Task: estimate the PBEsol ΔSCF on r²SCAN geometries result for the vacancy–tin complex (V(In)–Sn(In)) in InP (charge -2, atom: P with 1 Sn at 2.49 Å and 2 In at 2.56 Å, 2.3 Å from the defect) (remark: such values missed their lab check, which had only other elements; one k-point can split like atoms by about 0.3 eV).
Answer: P 2p core-level binding energy shift from the defect-free crystal -0.51 eV